fluorine-functionalized amorphous HfO2 at a coverage of 6.7 F/nm², reaction MoCl5 → MoCl4* + Cl*, 1.19 nm² cell, gas at 10 Pa by transition-state theory on r²SCAN+rVV10 (remark: this method missed its lab check on sticking probabilities; a lower path may exist; one patch of a glass that a learned potential made; the product can fall back, so it assumes a further step that takes 1 s; the slab has a lower form) → log10 of the site-normalised net rate (s⁻¹) at 150 °C, parallel reactions not considered 4.2, log10 of the site-normalised net rate (s⁻¹) at 250 °C, parallel reactions not considered 4.0, log10 of the site-normalised net rate (s⁻¹) at 350 °C, parallel reactions not considered 3.3, log10 of the site-normalised net rate (s⁻¹) at 450 °C, parallel reactions not considered 1.2
clean Cu(100), reaction Ru(EtCp)2 → C14H17Ru* + H* (by C-H scission; Ru(EtCp)2 = bis(ethylcyclopentadienyl)ruthenium) at a full inhibitor layer of butanethiol (bound by BuSH → C4H9S* + ½ H2; 5.9 per nm²), less one molecule per cell,, 1.01 nm² cell, gas at 10 Pa by transition-state theory on rev-vdW-DF2//r²SCAN+rVV10 (remark: not checked against measurements; a higher saddle may lie on the way; a surface atom is drawn up, over an unknown barrier; assumes that the H is carried off; crowded by its periodic images; the reference layer relaxed to a lower form; with estimated vibrations) → log10 of the site-normalised net rate (s⁻¹) at 150 °C, parallel reactions not considered -22.2, log10 of the site-normalised net rate (s⁻¹) at 250 °C, parallel reactions not considered -18.1, log10 of the site-normalised net rate (s⁻¹) at 350 °C, parallel reactions not considered -15.3
pristine TiN(100), reaction [C3H7O]* + Ru(tmm)(CO)3 → [C3H7O]Ru(tmm)(CO)2* + CO (Ru(tmm)(CO)3 = tricarbonyl(trimethylenemethane)ruthenium) at a full inhibitor layer of isopropanol (bound by iPrOH → C3H7O* + ½ H2; 5.0 per nm²), less one molecule per cell,, 1.78 nm² cell, gas at 10 Pa by transition-state theory on r²SCAN+rVV10 (remark: not checked against measurements; from a constrained structure, not a true saddle; its electronic state is in doubt; other bonds change too; the final products' energy is unknown; with estimated vibrations) → log10 of the site-normalised net rate (s⁻¹) at 150 °C, parallel reactions not considered -37.7, log10 of the site-normalised net rate (s⁻¹) at 250 °C, parallel reactions not considered -31.0, log10 of the site-normalised net rate (s⁻¹) at 350 °C, parallel reactions not considered -26.4
clean Co(0001), reaction Ru(tmm)(CO)3 → Ru(tmm)(CO)2* + CO* (Ru(tmm)(CO)3 = tricarbonyl(trimethylenemethane)ruthenium) at a full inhibitor layer of butanal (bound by butanal → C4H7O* + ½ H2; 6.1 per nm²), 1.47 nm² cell, gas at 10 Pa by transition-state theory on rev-vdW-DF2//r²SCAN+rVV10 (remark: not checked against measurements; from a constrained structure, not a true saddle; the final products' energy is unknown; the inhibitors move aside, over an unknown barrier; with estimated vibrations) → log10 of the site-normalised net rate (s⁻¹) at 150 °C, parallel reactions not considered -69.5, log10 of the site-normalised net rate (s⁻¹) at 250 °C, parallel reactions not considered -56.4, log10 of the site-normalised net rate (s⁻¹) at 350 °C, parallel reactions not considered -47.5
hydroxylated rutile SnO2(110), with 4.7 terminal OH and 4.7 bridging OH per nm², reaction O-[C3H9Si]* + Ru(EtCp)2 → O-Ru(EtCp)* + [C3H9Si]EtCp (Ru(EtCp)2 = bis(ethylcyclopentadienyl)ruthenium) at a full inhibitor layer of (dimethylamino)trimethylsilane (bound by SiMe3(NMe2) + H* → SiC3H9* + C2H7N; 2.3 per nm²), 1.29 nm² cell, gas at 10 Pa by transition-state theory on optB88-vdW//r²SCAN+rVV10 (remark: not checked against measurements; from a constrained structure, not a true saddle; sensitive to the slab's thickness; the final products' energy is unknown; with estimated vibrations) → log10 of the site-normalised net rate (s⁻¹) at 150 °C, parallel reactions not considered -58.6, log10 of the site-normalised net rate (s⁻¹) at 250 °C, parallel reactions not considered -47.4, log10 of the site-normalised net rate (s⁻¹) at 350 °C, parallel reactions not considered -39.8
a-Ta2O5/O-MoH(C5H5)2* with 4.7 OH nm⁻², formed via O-H* + MoCp2H2 → O-MoH(C5H5)2* + H2, reaction MoH(C5H5)2* + H2 → MoH2(C5H5)* + CpH, 1.27 nm² cell, gas at 10 Pa by transition-state theory on HSE06-D3(BJ)//r²SCAN+rVV10 (remark: not checked against measurements; its electronic state is in doubt; one patch of a glass that a learned potential made; the precursor's own reaction is doubtful; the slab has a lower form) → log10 of the site-normalised net rate (s⁻¹) at 150 °C, parallel reactions not considered -21.4, log10 of the site-normalised net rate (s⁻¹) at 250 °C, parallel reactions not considered -16.8, log10 of the site-normalised net rate (s⁻¹) at 350 °C, parallel reactions not considered -13.7, log10 of the site-normalised net rate (s⁻¹) at 450 °C, parallel reactions not considered -11.5
clean Ru(0001), reaction HfCl4 → HfCl3* + Cl* at a full inhibitor layer of 1,3-diisopropylimidazol-2-ylidene (bound by IiPr → C9H15N2* + ½ H2; 1.9 per nm²), 1.57 nm² cell, gas at 10 Pa by transition-state theory on r²SCAN+rVV10 (remark: not checked against measurements; an unconfirmed saddle; the inhibitors move aside, over an unknown barrier; with estimated vibrations) → log10 of the site-normalised net rate (s⁻¹) at 150 °C, parallel reactions not considered -9.5, log10 of the site-normalised net rate (s⁻¹) at 250 °C, parallel reactions not considered -7.8, log10 of the site-normalised net rate (s⁻¹) at 350 °C, parallel reactions not considered -6.8
Cu2O(100) surface with 5.6 bridging OH per nm² (a model of copper's native oxide), on which O-H* + WF6 has given O-WF5* + HF, carrying that product, reaction WF5* + H2 → WHF4* + HF, 1.43 nm² cell, gas at 10 Pa by transition-state theory on r²SCAN+rVV10 (remark: not checked against measurements; the path was followed in a higher electronic state) → log10 of the site-normalised net rate (s⁻¹) at 150 °C, parallel reactions not considered -16.0, log10 of the site-normalised net rate (s⁻¹) at 250 °C, parallel reactions not considered -12.5, log10 of the site-normalised net rate (s⁻¹) at 350 °C, parallel reactions not considered -10.1, log10 of the site-normalised net rate (s⁻¹) at 450 °C, parallel reactions not considered -8.4
amorphous Al2O3 (7.2 OH per nm²) after chemisorption of Ru(C6H6)(chd) as O-Ru(C6H6)(chd·H)* at O-H* sites, with no ligand released, reaction Ru(C6H6)(chd·H)* + H2 → Ru(chd·H)(H2)* + C6H6 (with the co-reactant's H-H bond parted), 1.11 nm² cell, gas at 10 Pa by transition-state theory on rev-vdW-DF2//r²SCAN+rVV10 (remark: not checked against measurements; a higher saddle may lie on the way; a lower path may exist; one patch of a glass that a learned potential made; the slab has a lower form; with estimated vibrations) → log10 of the site-normalised net rate (s⁻¹) at 150 °C, parallel reactions not considered -7.5, log10 of the site-normalised net rate (s⁻¹) at 250 °C, parallel reactions not considered -5.4, log10 of the site-normalised net rate (s⁻¹) at 350 °C, parallel reactions not considered -3.9, log10 of the site-normalised net rate (s⁻¹) at 450 °C, parallel reactions not considered -2.8
clean W(110), reaction Si2Cl6 → Si(SiCl3)Cl2* + Cl* at a full inhibitor layer of butanethiol (bound by BuSH → C4H9S* + ½ H2; 6.1 per nm²), less one molecule per cell,, 1.48 nm² cell, gas at 10 Pa by transition-state theory on r²SCAN+rVV10 (remark: not checked against measurements; from a constrained structure, not a true saddle; other bonds change too; the product can fall back, so it assumes a further step that takes 1 s; the reference layer relaxed to a lower form; the top may be a constrained point on the way into the layer; with estimated vibrations) → log10 of the site-normalised net rate (s⁻¹) at 250 °C, parallel reactions not considered -8.6, log10 of the site-normalised net rate (s⁻¹) at 400 °C, parallel reactions not considered -9.9, log10 of the site-normalised net rate (s⁻¹) at 550 °C, parallel reactions not considered -10.7
β-Si3N4(0001) with 6.0 Si-H and 6.0 NH per nm², reaction Si-H* + MoF6 → Si-F* + MoHF5, 1.50 nm² cell, gas at 10 Pa by transition-state theory on optB88-vdW//r²SCAN+rVV10 (remark: r2SCAN+rVV10 missed its lab check on sticking probabilities; includes a rearrangement of the surface; the adsorbed molecule has a nearly broken bond) → log10 of the site-normalised net rate (s⁻¹) at 150 °C, parallel reactions not considered -8.3, log10 of the site-normalised net rate (s⁻¹) at 250 °C, parallel reactions not considered -4.7, log10 of the site-normalised net rate (s⁻¹) at 350 °C, parallel reactions not considered -3.5, log10 of the site-normalised net rate (s⁻¹) at 450 °C, parallel reactions not considered -3.0
silicon (100)-(2×1) surface in which every dimer carries one OH group and one hydrogen atom (OH always on the same side of the row), reaction Si-H* + Ru(dmbd)(CO)3 → Si-Ru(CO)3(dmbd·H)* (Ru(dmbd)(CO)3 = tricarbonyl(2,3-dimethylbutadiene)ruthenium), 1.18 nm² cell, gas at 10 Pa by transition-state theory on rev-vdW-DF2//r²SCAN+rVV10 (remark: this method missed its lab check on sticking probabilities; the product can fall back, so it assumes a further step that takes 1 s; the saddle may be that of another motion; with estimated vibrations) → log10 of the site-normalised net rate (s⁻¹) at 150 °C, parallel reactions not considered -13.3, log10 of the site-normalised net rate (s⁻¹) at 250 °C, parallel reactions not considered -13.6, log10 of the site-normalised net rate (s⁻¹) at 350 °C, parallel reactions not considered -13.9, log10 of the site-normalised net rate (s⁻¹) at 450 °C, parallel reactions not considered -14.1